At the LDA level, BaSrGa4Te8 (C222) (remark: doubtful: it includes the strain energy of another functional's geometry) shows a formation energy referenced to the Cccm phases of SrGa2Te4 and BaGa2Te4 of 1.411 meV atom⁻¹.